DFT results

Σ9 (110) twist grain boundary in fcc Ir; LAK + Landauer transport (remark: the same calculation in r2SCAN missed its lab check); specific resistance (resistance × area) 0.568 fΩ m²; average electron reflection coefficient 52.9 %; Landauer conductance per unit cross-sectional area 0.9321 ×10¹⁵ S/m²